DFT results

hybrid DFT (HSE06) gives NaAgBr4 (P-1) a calculated minimum direct band gap of 1.17 eV.

DFT (r2SCAN) gives Na2Y2SnTe5 (#160) a heat of formation of -1.31 eV atom⁻¹.

DFT (r2SCAN) gives KKrTeF7 (#63) a calculated bandgap of 3.96 eV.

DFT (r2SCAN) predicts that orthorhombic nickel germanide has a crystallographic density D_x of 8.21 g/cm^3, an energy above the lowest-energy combination of other phases of -38 meV atom⁻¹, a crystal binding energy relative to isolated atoms of 4.53 eV atom⁻¹ and a total DOS at the Fermi energy of 0.28 per eV per atom.

r2SCAN+rVV10 gives BaMnOS (#63) a calculated minimum direct band gap of 1.91 eV.

r2SCAN+U+rVV10 gives CoRu2O6 (P-31m) a volume per atom of 10.5 Å^3/atom.

DFT (r2SCAN) predicts that NbP (I41md) has a net magnetic moment μ of 0.00 μ_B/atom.

r2SCAN+rVV10 gives Mn3Cu4As3 (#63) a crystallographic density D_x of 7.44 g/cm^3, an energy above the lowest-energy combination of other phases of 46 meV atom⁻¹, a crystal binding energy relative to isolated atoms of 3.84 eV atom⁻¹ and a total DOS at the Fermi energy of 0.17 per eV per atom.

r2SCAN+rVV10 gives full-Heusler Fe2TaAl (Fm-3m) a net magnetic moment μ of 0.00 μ_B/atom.

DFT (r2SCAN) gives Ba2Mn2O5 (#5) a net magnetic moment μ of 0.00 μ_B/atom.

DFT (r2SCAN) gives SrLaCoO4 (#107) a crystallographic density D_x of 6.54 g/cm^3, an energy above the lowest-energy combination of other phases of -29 meV atom⁻¹ and a crystal binding energy relative to isolated atoms of 5.82 eV atom⁻¹.

r2SCAN+U predicts that BaVO3 (#11) has a crystallographic density D_x of 5.09 g/cm^3 and an energy above the lowest-energy combination of other phases of 70 meV atom⁻¹.